With r²SCAN, we obtain for HfTaIr (#59) a density of electronic states at εF of 0.68 per eV per atom. Calculations on Ba3Ce2UN6 (#12) with r²SCAN yield a density of electronic states at εF of 0.39 per eV per atom.